Calculated properties

BN in F-43m, recoiling B atom, bonded to 4 N, 184-atom cell at 0 K, kicked along [-1 -0.72 0.65], 11° from pointing at a bonded neighbour, on a line that passes 0.3 Å from the N atom 1.5 Å ahead, one trajectory after a recoil of 35.7 eV by r2SCAN molecular dynamics → E_kin of the PKA at 2.23 fs 26.49 eV, E_kin of the PKA at 3.15 fs 14.53 eV, E_kin of the PKA at 4.73 fs 3.58 eV, E_kin of the PKA at 6.76 fs 4.59 eV, E_kin of the PKA at 10.13 fs 3.95 eV, E_kin of the PKA at 15.3 fs 0.21 eV
(-111) facet of monoclinic ZrO2 hydroxylated to 4.5 bridging OH sites per nm², band of the bend of OH bonded to Hf and two Zr (the higher in wavenumber of 2 such; one mode per cell) at the reacting site before the step O-H* + O-HfCl3* → (O)2HfCl2* + HCl (earlier: HfCl4 binds at O-H and loses Cl as HCl), 1.3 nm² cell by r2SCAN+rVV10 (remark: such values missed their lab check in r2SCAN+rVV10) → harm. freq. 884 1/cm, harmonic wavenumber after deuteration (H → D) 652 1/cm
Ga2O3 in the amorphous state, O atom (bonded to 3 Ga; 2.89 Å from the defect) (the higher in coupling of 2 such) at an O vacancy holding one H (charge +1; as H on metal; the missing O was bonded to 3 Ga; nearest metals Ga at 1.7 Å, Ga at 1.9 Å, Ga at 2.8 Å, Ga at 2.9 Å and Ga at 3.2 Å) by LAK on r2SCAN geometries (remark: such values missed their lab check; a learned potential made the glass) → ¹⁷O QCC (C_Q) 5.99 MHz
ordered Hf0.5Zr0.5O2 in Pc, defect pair of a Ga substitutional on Hf and a Ti substitutional on Hf, an ordered alloy, in its lowest form at each charge by DFT-r2SCAN (remark: the pair may not be bound; the supercell may bias an open shell's anisotropy; not checked against measurements) → P_min (q = -3, EF at VBM), lowest principal value of the elastic dipole tensor Pij (P > 0 for expansion) 0.9 eV, second-largest principal value of the elastic dipole tensor Pij at q = -3 with the Fermi level at the valence band edge (positive sign for expansion) 6.3 eV, maximum eigenvalue of the elastic dipole tensor Pij for q = -3 and EF = E_VBM (positive = expansive) 11.5 eV
HfF4(100) surface with one added formula unit of HfF4, reaction Hf* + 4 F* + 4 H2(g) → HfH4(g) + 4 HF(g) at the added Hf atom (originally bonded to 6 F), 1.52 nm² cell by r2SCAN+rVV10 (remark: this method missed its lab check on which materials etch) → total reaction energy per atom removed 11.74 eV
a free-standing (101) film of 6 cation layers cut from polar orthorhombic (Pca21) HfO2, polar axis c, with 1 × (OH⁻ added on the positive face and H⁺ added on the negative face) per 36 Å² cell by one-shot HSE06 on r2SCAN+rVV10 orbitals and geometries (remark: not checked against measurements; the bare film is only metastable) → formation energy per pair of surface charges from the clean film and H2O (negative when energetically favoured) -3.089 eV
β-Si3N4(0001) substrate with reactive-site densities of 6.0 NH2/nm² and 6.0 NH/nm², reaction N-H* + HfBr4 → N-HfBr3* + HBr (first ligand exchange), 1.50 nm² cell by RPBE//r2SCAN+rVV10 (remark: not checked against measurements) → binding energy before reaction (negative if bound) 0.16 eV
gas-phase formation of Si(CH3)3(OCH2CH3) and CH4 from Si(CH3)4 and CH3CH2OH by protonolysis by PBE0-D3(BJ)//ωB97X-D3(BJ) → heat of reaction ΔH at 298 K -102.3 kJ mol⁻¹